First-principles data

Ti in place of one Si atom 2.7 Å below the Si-terminated hexagonal MoSi2(10-11) surface
functional: rev-vdW-DF2
height of Ti above the clean surface's top atoms: -2.73 Å
displacement of Ti from the lattice site: 0.07 Å
distance from Ti to the nearest Mo: 2.61 Å
distance from Ti to the nearest Si: 2.64 Å
Bader charge of Ti: 1.12 e
largest displacement of a host atom: 0.14 Å